DFT results

We ran DFT (r2SCAN) on the titanium–nitrogen complex (Ti(Hf)–N(i)) in monoclinic hafnium oxide (charge +1, atom: O with 1 N at 1.44 Å, 2 Hf at 2.15 to 2.39 Å and 1 Ti at 2.17 Å, 1.4 Å from the defect) and found that its Bader charge of O (ground state) is -0.89 e and its change in the Bader charge of O (from the perfect crystal) is 0.40 e.
We ran r²SCAN on HSE06 geometries on a substitutional scandium impurity at the germanium site (Sc(Ge)) in rutile germanium dioxide in P4_2/mnm (charge 0, spin 1/2, about Cs symmetry, nucleus: O with 3 Ge at 1.87 to 1.92 Å, 2.55 Å from the atom with the most spin, mean of 2 alike) (remark: in a test radical the isotropic part was over 25% off the all-electron value) and found that its isotropic ¹⁷O hyperfine coupling a is -4.41 MHz and its axial ¹⁷O hyperfine coupling b (A∥ = a + 2b) is -7.37 MHz.
When interstitial-type N defect near the boundary of non-crystalline Al2O3 on non-crystalline InGaZn4O7 (interface 1, 1.7 Å into a-InGaZn4O7, charge +3: bonded to 1 Al + 2 O, charge -1: bonded to 1 O + 3 Zn) is calculated with hybrid DFT (HSE06) (remark: one site in one model), the net spin moment (charge state 0) is 1 μB, the length of the N atom's shortest bond, to O (charge state 0) is 1.349 Å, the intrinsic atomic orbital (IAO) charge of the N atom (charge state 0) is -0.69 e and the largest Hirshfeld spin of one atom, on N (charge state 0) is 0.66 μB.
We ran LAK on r²SCAN geometries on an In atom (bonded to 5 O; to 6 O without the defect; 2.65 Å from the defect) at an O vacancy with two H 4.3 Å away (charge 0; as two H on metals; the missing O was bonded to 4 In; the metals nearest to the vacant site are In at 2.2 Å, In at 2.7 Å, In at 2.7 Å, In at 2.9 Å and Zn at 3.0 Å) in amorphous In-Zn-O with In:Zn = 1:2 (remark: such values missed their lab check, which had only other elements; a learned potential made the glass; includes a lasting rearrangement of the glass) and found that its quadrupole coupling C_Q of ¹¹⁵In is 339 MHz.
We ran PBEsol on rescaled r²SCAN geometries on the Cu-B pair (Cu on Ru's site and interstitial B) in ruthenium in P6_3/mmc (96 atoms in the defect-free supercell) (remark: not checked against measurements; only an order of magnitude, with no vibrational entropy) and found that its log10 of the equilibrium pairing constant (the pairs' concentration over the product of the lone atoms', all per host atom, in dilute solution at 100 °C) is 4.1 and its log10 of the equilibrium pairing constant (the pairs' concentration over the product of the lone atoms', all per host atom, in dilute solution at 400 °C) is 2.7.
We ran r²SCAN-D4//ωB97X-D3(BJ) on the gas-phase ligand exchange Pt(CH3)2(cod) + SiH(CH3)3 → PtH(CH3)(cod) + Si(CH3)4 (cod: 1,5-cyclooctadiene) (remark: not checked against measurements) and found that its reaction enthalpy at 298 K is -41.1 kJ/mol.
We ran r²SCAN+rVV10//rev-vdW-DF2 on SiH3SiH2SiH2 adsorbed on Si-terminated TaSi2(10-12) precovered with 6.5 I per nm² (1.53 nm² cell) (remark: the same calculation in rev-vdW-DF2 missed its lab check on clean surfaces; an adsorbed state may be short-lived; the search may have missed a lower arrangement of the layer) and found that its formation energy (against SiH4(g) and H2(g)) is 0.77 eV and its change in adsorption energy from the clean surface (positive if weaker) is 2.51 eV.
When H2O2/HCl-mediated oxidation of the Ge-Ge bond of Ge(GeH3)2(OH)-GeH3 (cluster model for Ge) in water (microsolvated by 3 additional waters, 1 M etchant with its components preassociated, oxidation in a single step) is calculated with LC-ωPBE-D3(BJ)/SMD//B3LYP-D4 (remark: this method missed its lab check; ωB97M-V's barriers for Ge and SiGe are far above those from measured etch rates), the Gibbs energy barrier at 25 °C (largest rise from the reactants or any minimum reached first) is 144.0 kJ/mol and the log10 of the Eyring rate per bond in s⁻¹ (25 °C, 1 mol/L of preassociated etchant) is -12.4.
We ran hybrid DFT (HSE06) on a substitutional mercury impurity at the magnesium site (Hg(Mg)) in periclase (magnesium oxide) (charge -1, spin 1/2, about Oh symmetry, nucleus: Mg with 6 O at 2.10 to 2.13 Å, 2.97 Å from the atom with the most spin, mean of 12 alike) (remark: the isotropic part lacks core polarization) and found that its principal ²⁵Mg hyperfine value (smallest in size) is -1.20 MHz, its principal ²⁵Mg hyperfine value (middle in size) is -1.24 MHz and its principal ²⁵Mg hyperfine value (largest in size) is -1.56 MHz.
When MeOH adsorbed on bare monoclinic ZrO2(001) (molecular adsorbate, areal density 0.93 nm⁻²) is calculated with r²SCAN+rVV10 (remark: the surface is metastable, as it has a lower form; at best metastable, as a reacted form is lower in r2SCAN+rVV10), the shortest bond from adsorbate O to surface Zr is 2.35 Å, the shortest hydrogen bond (O-H···O, from the adsorbate's H to the acceptor) is 1.67 Å, the largest change in O-H bond length on adsorption is 0.049 Å, the largest change in C-O bond length on adsorption is 0.029 Å and the largest change in C-H bond length on adsorption is -0.011 Å.
We ran HSE06 ΔSCF on r²SCAN+rVV10 geometries on a surface Ge atom (bonded to 3 Ge, and to Si of the adsorbate; 0.1 Å above the adsorbate-free surface's top heavy atom) beside the adsorbed product of the step Ge-H* + SiH(NMe2)3 → Ge-SiH(NMe2)2* + HNMe2 on Ge(100)-(2×1), with one H on each dimer atom (coverage 0.78 per nm²) (remark: its lab check passed, but had no case like this; a 3p hole stands in for the 3d one; the product may have lower forms) and found that its core-level Ge 3d5/2 binding energy (from the vacuum level of the adsorbate-free surface, calibrated to one measured line) is 33.59 eV and its core-level Ge 3d5/2 binding-energy shift (relative to the substrate's own line) is -0.12 eV.
We ran HSE06 on r²SCAN geometries on an O atom (bonded to 1 In and 2 Ga at 1.97 to 2.11 Å) in amorphous In-Ga oxide (In:Ga = 1:2) (defect-free, quenched sample 3) (remark: such values missed their lab check; a learned potential made the glass) and found that its quadrupole coupling C_Q of ¹⁷O is 3.90 MHz.
When interstitial Ag in cubic SrTiO3 in Pm-3m is calculated with r²SCAN with HSE06 band edges (remark: a further charge may be stable; a lower state may be missing), the highest stable charge is 3 e and the lowest stable charge is 0.00 e.
When the Pd_4 cluster on a 1T-SnS2 monolayer (most stable structure located, not reacted with the substrate) is calculated with r²SCAN+rVV10 (remark: this method missed its lab check; rests on an intact structure that is metastable against reacting with the surface; this method wrongly makes the bulk metal magnetic; the flat form isn't level), the energy per atom relative to the bulk metal is 1.12 eV.
We ran transition-state theory with Eckart tunneling on ωB97M-V//ωB97X-D3(BJ) on the gas-phase ligand exchange ReCl5 + SiH2Cl2 → ReHCl4 + SiHCl3 (remark: not checked against measurements; strong spin-orbit coupling is left out) and found that its log10 of the reaction probability per collision (100 °C, high-pressure limit) is -13.0, its log10 of the reaction probability per collision (200 °C, high-pressure limit) is -11.4, its log10 of the reaction probability per collision (300 °C, high-pressure limit) is -10.4 and its log10 of the reaction probability per collision (400 °C, high-pressure limit) is -9.7.
When Si_2O≡Si dangling bond near the interface in Si(001)/SiO2/HfO2 (0.6 Å into the Si from interface 1, the upper (001) face of Si against SiO2, total charge +1, reaction: Si-H → bare Si + H in a nearby bond) is calculated with DFT (r2SCAN) (remark: one path at one site in one model; the products have a lower arrangement; only H's modes are counted; the same calculation in HSE06 missed its lab check), the zero-point correction to the forward barrier (with hydrogen) is -0.070 eV, the zero-point correction to the forward barrier (with deuterium) is -0.049 eV, the zero-point correction to the reverse barrier (with hydrogen) is -0.068 eV, the zero-point correction to the reverse barrier (with deuterium) is -0.048 eV, the zero-point correction to the reaction energy (with hydrogen) is -0.002 eV and the zero-point correction to the reaction energy (with deuterium) is -0.001 eV.